Computed values

| crystal | symmetry | system | theory | result |
|---|---|---|---|---|
| Pr2Co2B2Br | I4/mmm | - | r2SCAN | area fraction of the dominant facet family in the Wulff shape 84 %; elongation ratio of the Wulff shape 1 |
| ordered PaCBr0.5Cl0.5 | P4mm | face: (0 0 1) | r2SCAN | area fraction of the dominant facet family in the Wulff shape 82 %; equilibrium morphology flatness 12.63; elongation ratio of the Wulff shape 1; area fraction of {001} facets in the Wulff shape 82 % |